Simulation summary

| Formula | Symmetry | Case | Method | Remark | Result |
|---|---|---|---|---|---|
| Y₂NO | R3̄m | - | r²SCAN+D3(BJ) | - | electronic density of states near the Fermi level (within about 0.2 eV) 0.243 states/eV per atom; mean carrier speed at the Fermi energy 7.927 10⁵ m/s |
| Zr3N2 | R-3c | - | optB88-vdW | - | electronic density of states near the Fermi level (within about 0.2 eV) 0.448 states/eV per atom |
| Y₃Zn₂Ga | - | (110)-oriented film, about 8 Å thick | HSE06 | - | electronic density of states near the Fermi level (within about 0.2 eV) 0.564 states/eV per atom |
| Ir2BiO6 | P-31m | (11-20) surface, 7.9 Å film | r2SCAN | not the ground state | electronic density of states near the Fermi level (within about 0.2 eV) 0.375 states/eV per atom; spin polarisation in the vicinity of the Fermi level -13.44 %; maximum spin magnetic moment on a single atom 0.472 Bohr magnetons |
| HfTi₂VO₈ | - | (001)-oriented film, about 10 Å thick (on the ordered crystal's own axes), with S for the outermost O | r2SCAN | - | electronic density of states near the Fermi level (within about 0.2 eV) 0.235 states/eV per atom; spin polarisation in the vicinity of the Fermi level 81.46 %; maximum spin magnetic moment on a single atom 1.527 Bohr magnetons |
| RhAuIn₄ | - | (101)-oriented film, about 7 Å thick ({111} on the underlying cubic axes), with Ga for the outermost In | HSE06 | doubtful | electronic density of states near the Fermi level (within about 0.2 eV) 0.519 states/eV per atom |
| HfTiSi | P4/nmm | - | r2SCAN | - | electronic density of states near the Fermi level (within about 0.2 eV) 0.778 states/eV per atom |
| In₂Sn₅ | Immm | - | PBEsol | - | electronic density of states near the Fermi level (within about 0.2 eV) 0.485 states/eV per atom |
| CaRuP (100) | P4/nmm | 12.1 Å film | HSE12 | - | electronic density of states near the Fermi level (within about 0.2 eV) 0.337 states/eV per atom |
| NiAuSn₂ (001) | Pmmn | 9.0 Å film | HSE06 | - | electronic density of states near the Fermi level (within about 0.2 eV) 0.477 states/eV per atom |
| U₂SbAsSe₂ (010) | P2₁/m | 4.0 Å film | PBEsol | - | electronic density of states near the Fermi level (within about 0.2 eV) 1.994 states/eV per atom; spin polarisation in the vicinity of the Fermi level 99.95 %; maximum spin magnetic moment on a single atom 2.261 Bohr magnetons |
| PtAg₃Zn₄ | - | (110)-oriented film, about 8 Å thick, with Au for the outermost Ag | r2SCAN | doubtful | electronic density of states near the Fermi level (within about 0.2 eV) 0.292 states/eV per atom |